Simulation summary

Mg₅Au₄Ge (space group P4/mmm, no. 123), neutral point defect V_Mg (site 3 of 3), simulation box of 40 atoms by r2SCAN+SOC => DOS near E_F (about ±0.4 eV) 0.269 states/eV per atom
MoN (space group P63/mmc) by AM05 => DOS near E_F (about ±0.4 eV) 0.421 states/eV per atom
Sc₃PdGaSn (space group I4/mmm, no. 139) by SevenNet-l3i5 (machine-learned potential) => V/N 20 Å^3/atom
RuIrO₄(010) surface (space group Cmmm, no. 65), t_film = 9.5 Å by DFT (r2SCAN) => DOS near E_F (about ±0.2 eV) 0.541 states/eV per atom
TaW₃Se₈ (space group Pmm2, no. 25) by r2SCAN+rVV10 (remark: doubtful: it includes the strain energy of another functional's geometry) => formation enthalpy -0.7 eV atom⁻¹
LiScI₄ (space group C2/m, no. 12), 2D form, layer count 1 by DFT (LDA) => VBM depth below vacuum 6.3 eV
Li2Cu2TeO6 (space group C2/m), Na substituting for Li, 1 in 8 by HISS => calculated maximum bandgap in the neighbourhood of the Fermi energy 4.945 eV, calculated E_LUMO − E_HOMO 4.945 eV, net magnetic moment of the simulation cell (spin only) 0.000 μB, highest spin moment of any atom 0.777 μB
TaV₇Cr₂Mn₂ (space group I4mm, no. 107) by DFT (PBEsol) => V/N 13 Å^3/atom
CoNi₇ (space group P-6m2, no. 187), point defect Fe_Ni (site 1 of 3), 1 out of 21 by DFT (PBEsol) => a 4.908 angstrom, length of lattice vector c 4.007 angstrom, doped-site bond distance d_avg, averaged over the 12 nearest neighbours 2.453 angstrom, ΔV/V (per-atom volumes) 0.314 %
CaMg5Cu2 (space group Immm), (010) surface, 12.3 Å film by DFT (PBEsol) => work function 3.4 eV
NaFeO₆I(11-20) surface (space group P312, no. 149), t_film = 10.0 Å by LDA+U => highest spin moment of any atom 3.764 μB
HfGe (space group Fm-3m), (001) surface, 16.1 Å film by hybrid DFT (HSE06) => work function 4.4 eV
Mo₃WS₈ (space group Imm2, no. 44) by r2SCAN+D3(BJ)-ATM (remark: doubtful: it includes the strain energy of another functional's geometry) => formation enthalpy -1.0 eV atom⁻¹
Rh₂Ir₃Pt₃ (space group C222, no. 21) by hybrid DFT (HSE06) => calculated energy band gap 0.0 eV
alpha-CuInSe₂, point defect Zn_Cu, 1 out of 10 by hybrid DFT (HSE06) (remark: doubtful: it includes the strain energy of another functional's geometry) => energy of substitution 0.5 eV
KCuS (space group P6₃/mmc, no. 194), neutral point defect Cuᵢ, 24-atom supercell, referenced to the pure elements by DFT (r2SCAN) => defect formation enthalpy ΔH_f 3.0 eV
CsNaHgF₆(11-20) surface (space group P312, no. 149), t_film = 5.9 Å by DFT (PBEsol) => surface energy per unit area 0.3 J/m^2
Ni5AsTe2 (space group I4/mmm), sheet, 1 layer by HSE06+D3(BJ) (remark: doubtful: it includes the strain energy of another functional's geometry) => formation enthalpy -0.1 eV atom⁻¹
Ta2NbIn2Se6 (space group C2), Pb substituting for Ta, 1 in 6 by hybrid DFT (HSE06) => DOS near E_F (about ±0.4 eV) 0.164 states/eV per atom
CaAuBi (space group Cmc2₁, no. 36), point defect Si_Bi, 1 out of 8 by hybrid DFT (HSE06) => DOS near E_F (about ±0.4 eV) 0.130 states/eV per atom
Ru₂CoCuAl₂(101) surface (space group P4/mmm, no. 123), t_film = 8.3 Å by optB86b-vdW => work function 4.4 eV
BeHgZn₂Te₄ (space group I-4, no. 82), point defect Cd_Zn (site 2 of 2), 1 out of 10 by PBEsol0+SOC => calculated maximum bandgap in the neighbourhood of the Fermi energy 2.415 eV, calculated E_LUMO − E_HOMO 2.415 eV
LiBaAlF6 (space group P312), (11-20) surface, 7.7 Å film by vdW-DF-C09 => VBM depth below vacuum 7.5 eV
rock-salt GaTe (space group Fm-3m), I substituting for Te, 1 in 16 by hybrid DFT (HSE06) (remark: doubtful) => energy of substitution 0.2 eV
LaY₄Se₅ (space group R-3m, no. 166) by PET-OMAD-S (machine-learned potential) => bulk modulus B_0 78 GPa
beta-Nb2C (space group P-31m) by vdW-DF3-opt1 => calculated energy band gap 0.0 eV [lab value: NbC0.5 (alloy, orthorhombic): band gap 0 eV (a metal, no gap)]
Pb₂SeTe(101) surface (space group P4/nmm, no. 129), t_film = 8.4 Å by DFT (r2SCAN) => surface energy per unit area 0.3 J/m^2
BaSi2-type SrGe₂, neutral point defect V_Ge (site 2 of 3), in the germanium-rich limit, using a cell of 24 atoms by DFT (PBEsol) (remark: doubtful) => defect formation enthalpy ΔH_f 1.2 eV
CrSn₄Se₈ (space group R-3m, no. 166), neutral point defect V_Se (3-fold site), simulation box of 26 atoms by DFT (PBEsol) => average outward breathing displacement of the defect's nearest neighbours 0.035 angstrom, displacement d_max of the most displaced host atom 0.288 angstrom
TeBr₄ (space group P-1, no. 2) by DD-PBE0 => calculated maximum bandgap in the neighbourhood of the Fermi energy 3.092 eV, calculated E_LUMO − E_HOMO 3.092 eV
FeIr₂Ni(100) surface (space group I-4m2, no. 119), t_film = 5.5 Å by DFT (PBEsol) => surface energy per unit area 3.0 J/m^2
Mg₃RhCu₂, film with its surfaces parallel to the (110) planes, ~9 Å thick by HSEsol => work function 4.0 eV